Formula & Symmetry & Functional & Remark & top zone-centre optical mode [cm^-1] \\
\hline
Nb1 S1 Se3 Ti1 & #156 & GFN1-xTB (tight binding) & doubtful: it relaxed to a cell whose proportions differ from the given one's by over 8%; without LO-TO splitting & 319 \\